Simulation summary

Within RPBE, P at the Mo(001)/TiN(001) coincidence interface (1 solute per 0.79 nm², 8:9 surface unit cell match, twist angle 45°, TiN strain -0.7% and -0.7%) (remark: not checked against measurements; an idealized interface, with no sites tried inside the TiN) is found to have a min E_seg vs. substitutional solute in bulk Mo (E_seg < 0: segregation favored) of -2.41 eV.
Within r²SCAN, Ta at a Σ = 11 (113)[1-10] symmetric tilt GB in body-centred cubic Mo (substitutional at the most compressed Mo site, one solute per 0.99 nm²) (remark: this method missed its lab check) is found to have a segregation energy relative to a substitutional site in bulk Mo (negative = favorable segregation) of 0.46 eV.